{"formula": "InGaAl2O6", "sg": "Cm, No. 8", "xc": "SevenNet-l3i5 (machine-learned potential)", "remark": "doubtful: the cell and its end members may not have kept one structure", "excess enthalpy over a mechanical mixture of Cm GaAlO3 and Cm InAlO3 [meV per atom]": -35.46}